DFT results

Crystal & Symmetry & Case & Method & Remark & Mean NN distance [angstrom] & Vertical distance between the film's topmost and bottommost nuclei [angstrom] & Shortest interatomic distance [angstrom] \\
\hline
tetragonal hafnium oxide(100) & - & 10.8 Å thick film & DFT (PBE) & doubtful: the cells may differ in a second way, such as a distortion that only some of them made, so their differences needn't come from the stated change & 2.030 & 9.388 & 2.005 \\
Pt & Fm-3m & (001) surface, 3.9 Å film & DFT-LDA & - & 2.680 & 1.845 & 2.680 \\
Zn3MgS2Se2(11-20) & P3m1 & 5.9 Å thick film & DFT (PBEsol) & - & 2.339 & 4.576 & 2.242 \\
SnSi2CGe2 & Imm2 & (010) surface, 3.8 Å film & DFT (PBEsol) & - & 2.276 & 2.993 & 1.934 \\
indium phosphide(110) & - & 16.6 Å thick film & DFT (PBEsol) & - & 2.530 & 15.02 & 2.510 \\
indium gold antimonide In2Au3Sb5 & R3m & (11-20) surface plane, 6.7 Å thick film & DFT (PBEsol) & - & 2.723 & 5.316 & 2.617 \\
rammelsbergite (nickel diarsenide) & - & (010) surface plane, 11.5 Å thick film & DFT (PBEsol) & - & 2.308 & 10.20 & 2.276 \\
PtKCsCl3Br3(11-20) & R3m & 15.0 Å thick film & DFT (PBE) & - & 2.652 & 14.50 & 2.359 \\
Nb-W compound NbW & Cmme & (010) surface plane, 4.6 Å thick film & DFT (PBE) & - & 2.679 & 2.292 & 2.555 \\
palladium ditelluride(001) & Pa-3 & 13.3 Å thick film & DFT (PBE) & - & 2.738 & 11.89 & 2.724 \\
Li-Au-Cu-In compound LiAuCuIn & F-43m & (110) surface plane, 8.8 Å thick film & DFT (PBEsol) & - & 2.654 & 8.263 & 2.598 \\
niobium tungsten carbide NbWC & P3m1 & (11-20) surface plane, 6.2 Å thick film & DFT (PBEsol) & - & 2.080 & 4.638 & 2.020 \\
m-zirconia(010) & - & 7.8 Å thick film & DFT (PBEsol) & - & 2.016 & 6.805 & 1.920 \\
θ-Al2O3 & C2/m & (001) surface, 16.4 Å film & DFT (PBEsol) & - & 1.774 & 15.36 & 1.708 \\
calcium silver arsenide CaAgAs & P6_3/mmc & (11-20) surface plane, 8.8 Å thick film & r2SCAN meta-GGA & - & 2.694 & 6.816 & 2.530 \\
W3Ge2Si4(110) & C2/m & 7.6 Å thick film & DFT-LDA & - & 2.522 & 6.572 & 2.476 \\